1. net deposition reaction ZrBr4 (g) + 7 Al(CH3)3 (g) -> ZrAl3 (s) + 4 Al(CH3)2Br (g) + 13 CH3 (g): rev-vdW-DF2 (remark: this method missed its lab check, putting depositions too far uphill) electronic reaction energy 22.09 eV, reaction free energy with each gas at 1 bar (200 °C) 15.34 eV, reaction free energy with each gas at 1 bar (300 °C) 14.15 eV, reaction free energy with each gas at 1 bar (400 °C) 12.98 eV
2. (110) face of GaAs whose topmost Ga atoms each carry one OH and whose topmost As atoms each carry one H, band of the antisymmetric Mo-O stretch of O bonded to Mo (one mode per cell) at the reacting site after the step O-H* + MoO2Cl2 → O-MoO2Cl* + HCl, 1.4 nm² cell: PBEsol (remark: the product may have lower forms) mean length of the stretching bonds 1.709 Å
3. tetragonal MoSi2 (space group I4/mmm), diffusion of interstitial Pd: r2SCAN Bader charge of Pd (in the lowest state) -2.40 e, magnetic moment of Pd (in the lowest state) 0 μB, relaxation volume (in the lowest state) 25.5 Å³, shortest Pd-Si distance (in the lowest state) 2.17 Å, shortest Pd-Mo distance (in the lowest state) 2.66 Å
4. otherwise H-saturated Si(110) surface, band of the bend of SiH bonded to Ge and two Si (mixed with the wag of PH2 bonded to Ge; 3 modes per cell) at the reacting site after the step PH3(g) → PH2* + H* (at two bonded surface atoms (bare Ge and bare Ge)), 1.3 nm² cell: PBEsol (remark: not checked against measurements; the product may have lower forms; rough, from few k-points) infrared intensity (per cell, summed over both in-plane directions) 550 km/mol
5. cubic Nb (space group Im-3m), vacancy-mediated La diffusion, on Nb's site, paired with a vacancy of Nb: RPBE on r2SCAN geometries (remark: the same calculation in r2SCAN missed its lab check on differences between solutes) activation energy of diffusion with equilibrium vacancies 2.71 eV, activation energy of diffusion at a fixed vacancy concentration 0.10 eV
6. hexagonal WC (space group P-6m2), WC-type structure, under a constant hydrostatic pressure of 4 GPa, in shear on (0001) along [1-100], other stresses relaxed, stress and strain counted from the hydrostatic state: r2SCAN strain normal to the plane (at 15.7% shear strain) 0.8 %, strain normal to the plane (at 17.5% shear strain) 1.0 %, strain normal to the plane (at 21% shear strain) 1.2 %
7. layer-ordered aluminum-substituted ZrO2 in the polar oIII phase (Pca2_1, 12.5 cat.% dopant filling consecutive cation planes in turn normal to a, compensated by V_O on 3.12% of the O sublattice), stress-free, Zr28Al4O62 cell: HSE06 on r2SCAN+rVV10 geometries (remark: not checked against measurements; the polar phase is strongly distorted) calculated band gap (counting any defect levels) 5.30 eV
8. reaction Rh(CH2CHCH2)(CO)2* → Rh(CH2CHCH2)(CO)* + CO* on Si-terminated MnP-type RhSi(011) (axes b < a < c) precovered with 7.6 I per nm², 1.58 nm² cell: harmonic transition-state theory on RPBE//rev-vdW-DF2 (remark: may be too fast, as any rise to the separated fragments isn't counted) log10 of the reaction probability per collision from the gas (300 °C, if the layer doesn't block it) -17.3
9. amorphous Ga2O3, Ga atom (bonded to 5 O; 3.01 Å from the defect) at interstitial H (charge -1; as H on metal; nearest metals Ga at 1.6 Å, Ga at 1.8 Å, Ga at 2.8 Å, Ga at 2.8 Å and Ga at 3.0 Å): LAK on r2SCAN geometries (remark: such values missed their lab check; a learned potential made the glass; usually not the lowest form at this charge; includes a lasting rearrangement of the glass) quadrupole coupling C_Q of ⁷¹Ga -12.6 MHz
10. cubic La2O3, Au_i: r2SCAN (remark: this charge state isn't settled) distance from the Au atom to its nearest neighbour, O (charge +5) 2.06 Å, distance from the Au atom to its nearest neighbour, O (charge +4) 2.06 Å, distance from the Au atom to its nearest neighbour, O (charge -2) 2.54 Å, distance from the Au atom to its nearest neighbour, O (charge -3) 2.55 Å
11. Ge(110) with H termination away from the reaction site, reaction Ga(C2H5)3(g) → Ga(C2H5)2* + C2H5* (dissociative adsorption) at two bonded surface atoms (bare Ge and bare Ge), 1.36 nm² cell: transition-state theory on HSE06-D3(BJ)//r2SCAN+rVV10 (remark: r2SCAN+rVV10 missed its lab check on barriers; a lower path may exist) log10 of the rate constant of crossing the barrier in s⁻¹ (from the adsorbed state, 300 °C) 11.2, log10 of the rate constant of crossing the barrier in s⁻¹ (from the adsorbed state, 400 °C) 11.4, log10 of the rate constant of crossing the barrier in s⁻¹ (from the adsorbed state, 500 °C) 11.5
12. amorphous Ga-Zn oxide (Ga:Zn = 2:1), O atom (bonded to 1 Ga and 2 Zn; to 1 Ga and 3 Zn without the defect; 2.82 Å from the defect) at an O vacancy holding two H (charge +2; as one H on metal and a hydroxyl; the missing O was bonded to 2 Ga and 1 Zn; nearest metals Zn at 1.7 Å, Ga at 1.8 Å, Ga at 3.1 Å, Ga at 3.3 Å and Ga at 3.3 Å): r2SCAN (remark: not checked against measurements; a learned potential made the glass; includes a lasting rearrangement of the glass; without the cell's charged background, about 0.2 eV higher per unit of positive charge; with the core hole its sign may differ) initial-state O 1s binding-energy shift (relative to its element's mean in the defect-free film) -0.47 eV, initial-state O 1s binding-energy shift (relative to the same atom without the defect) -0.35 eV
13. amorphous 1:3:2 indium-gallium-zinc oxide, Ga atom (bonded to 4 O at 1.83 to 1.90 Å), defect-free, quenched sample 6: r2SCAN (remark: such values missed their lab check; a learned potential made the glass) quadrupole coupling C_Q of ⁷¹Ga 12.9 MHz, field-gradient asymmetry η 0.55
14. a-Si3N4 with 4.3 NH2/nm² and 4.3 NH/nm², etch step (*N)3Si(NH2) + HF(g) → (*N)3SiF + NH3(g) (HF replacing NH2, with a neighbouring group of the surface as the proton's relay), at the Si that starts bonded to N at 1.72, N at 1.75, N at 1.77 and N at 1.77 Å, whose 1.72 Å bond breaks, 1.16 nm² cell: rev-vdW-DF2//r2SCAN+rVV10 (remark: r2SCAN+rVV10 missed its lab check on barriers; its edge-sharing tetrahedra may be unusually reactive; one patch of a glass that a learned potential made; one site of one small amorphous model; the surface is metastable, as it has a lower form) activation barrier (from the adsorbed state) 1.21 eV, transition-state energy (relative to the separated reactants) 0.24 eV, reverse barrier (from the adsorbed products) 1.43 eV, overall barrier (largest rise from any state to a later one, desorption included) 1.21 eV
15. reaction Ir(CH2CHCHCH2)(Cp)* → Ir(cyclo[CCHCHCHCH])(CH2CHCHCH2)* + H* on Ir(211) precovered with 7.7 O per nm², 1.82 nm² cell: harmonic transition-state theory on RPBE//rev-vdW-DF2 (remark: may be too fast, as any rise to the separated fragments isn't counted; the reactant is unbound in this method, so this means little) log10 of the forward rate constant in s⁻¹ (200 °C) -0.9, log10 of the forward rate constant in s⁻¹ (300 °C) 1.5, log10 of the forward rate constant in s⁻¹ (400 °C) 3.1
16. amorphous Ga-Zn oxide (Ga:Zn = 1:2), O atom (bonded to 1 Ga and 2 Zn; 2.98 Å from the defect) (the higher in coupling of 2 such) at an O vacancy with one H 4.0 Å away (charge -1; as H on metal; the missing O was bonded to 1 Ga and 2 Zn; the metals nearest to the vacant site are Zn at 1.4 Å, Zn at 1.7 Å, Ga at 2.1 Å, Ga at 3.1 Å and Zn at 3.2 Å): HSE06 on r2SCAN geometries (remark: such values missed their lab check; a learned potential made the glass; metals trap two of the electrons, and in HSE06 such forms are almost never as stable as charge +1) quadrupole coupling C_Q of ¹⁷O 4.32 MHz